Simulation summary

| crystal | case | method | remark | standard free energy change ΔG° at 25 °C [kJ/mol] |
|---|---|---|---|---|
| aqueous conversion of [Zr(C3H3O4)(OH)(H2O)4]²⁺ (pentagonal bipyramidal, singlet, ligand bound by 2 carboxyl O, protonated at carboxyl O) to [Zr(C3H3O4)(OH)(H2O)5]²⁺ (capped octahedral, singlet, ligand bound by 1 carboxyl O, protonated at carboxyl O) | balanced by liquid water; ligand, in any protonation state: malonate | ωB97M-V/SMD//B3LYP-D4 with no outer waters | not checked against measurements | 12.5 |
| aqueous conversion of [WOCl(OH)3(H2O)]⁻ (distorted octahedral, doublet) to [WOCl(OH)3]⁻ (trigonal bipyramidal, doublet) | atom balance closed with H2O(liq) | ωB97M-V/SMD//B3LYP-D4 with no outer waters | not checked against measurements | -8.2 |
| the aqueous conversion of [Bi(H2PO4)2(H2O)4]⁺ (distorted pentagonal pyramidal, singlet, ligand bound by 2 phosphoryl O, protonated at phosphoryl O ×4) to [Bi(H2PO4)2(H2O)3]⁺ (square pyramidal, singlet, ligand bound by 2 phosphoryl O, protonated at phosphoryl O ×4) | balanced by liquid water; ligand, in any protonation state: phosphate | LC-ωPBE-D3(BJ)/SMD//B3LYP-D4 with no outer waters | not checked against measurements | 2.6 |
| aqueous conversion of [Cu(NH3)3(H2O)3]³⁺ (octahedral, singlet) to [Cu(NH3)3(H2O)3]³⁺ (octahedral, triplet) | - | PBE0-D3(BJ)/SMD//B3LYP-D4 with no outer waters | not checked against measurements | -0.2 |